Simulation summary

monoclinic hafnium(IV) oxide, (Lu(Hf)–V(O)) defect complex, ground-state structure at each charge state q
functional: r²SCAN
remark: not checked against measurements
Ω_rel for q = +1 with EF at the valence-band maximum: 3.3 Å3
relaxation volume at charge +1, Fermi level at the bottom of the conduction band: 4.2 Å3
gradient of formation energy against tensile biaxial strain, (001) plane, charge +1, p-type limit (EF at VBM): -39 meV/%
strain sensitivity of the charged-state formation energy at the VBM, q = +1, uniaxial tensile stress along [100], signed per unit tensile strain: 1 meV/%